## (10-10)-oriented La2PdAl6 surface (space group P-3m1), 5.2 Å thick layer
HISS results
calculated band gap: 0.00 eV

## Ca2Mg3Ag (space group P6_3/mmc)
r2SCAN-L results
calculated band gap: 0.00 eV